{"formula": "BaNi4Si12", "sg": "Im-3", "xc": "r²SCAN", "states at the Fermi level [per eV per atom]": 0.37}
{"formula": "Au3LaSn", "sg": "Cmcm", "xc": "r²SCAN", "states at the Fermi level [per eV per atom]": 0.44}
{"formula": "Ba4Au3", "sg": "R-3m", "xc": "r²SCAN", "states at the Fermi level [per eV per atom]": 0.74}
{"formula": "V4ZnGaN2", "sg": "P-6m2", "xc": "r²SCAN", "states at the Fermi level [per eV per atom]": 0.49}
{"formula": "Fe5V3", "sg": "Cmmm", "xc": "r²SCAN", "states at the Fermi level [per eV per atom]": 0.61}
{"formula": "Y2FeNiAl4", "sg": "Amm2", "xc": "r²SCAN", "states at the Fermi level [per eV per atom]": 0.57}
{"formula": "InSSc2", "sg": "R-3m", "xc": "r²SCAN", "states at the Fermi level [per eV per atom]": 0.50}
{"formula": "La2YPdPt2Sn3", "sg": "Amm2", "xc": "r²SCAN", "states at the Fermi level [per eV per atom]": 0.33}
{"formula": "Ru2Al", "sg": "Cmcm", "xc": "r²SCAN", "states at the Fermi level [per eV per atom]": 0.73}
{"formula": "Pt2RhRu", "sg": "P4mm", "xc": "r²SCAN", "states at the Fermi level [per eV per atom]": 0.85}
{"formula": "ScPdAl", "sg": "Pnma", "xc": "r²SCAN", "states at the Fermi level [per eV per atom]": 0.45}
{"formula": "ordered Mg0.5Zn0.5Ga", "sg": "P4/mmm", "xc": "r²SCAN", "states at the Fermi level [per eV per atom]": 0.31}
{"formula": "AgIn12Bi6", "sg": "R-3", "xc": "r2SCAN+rVV10", "states at the Fermi level [per eV per atom]": 0.44}
{"formula": "Ga3Sn", "sg": "Cmcm", "xc": "r²SCAN", "states at the Fermi level [per eV per atom]": 0.42}
{"formula": "Ti3CO3", "sg": "P21/m", "xc": "r²SCAN", "states at the Fermi level [per eV per atom]": 0.25}
{"formula": "Al2Sr3", "sg": "Cmmm", "xc": "r²SCAN", "states at the Fermi level [per eV per atom]": 0.91}